DFT results

Calculations on a freestanding (101)-oriented tetragonal ZrO₂ (P42/nmc) thin film with a thickness of 6 cation layers (indexing cell: 3.6 × 3.6 × 5.2 Å, surfaces: bare, defects per 45 Å² cell: 1 Zn_Zr and 1 V_O, dopant position: outermost cation layer) with LDA on r2SCAN+rVV10 geometries (remark: the same calculation in r2SCAN+rVV10 missed its lab check; the doped film is only metastable; the doped film is only metastable with the dopants in the middle; includes a rearrangement of a face with the dopants in the middle) yield an E_seg, energy with the dopant at the segregated site minus that with it at the film center of -1.398 eV per Zn.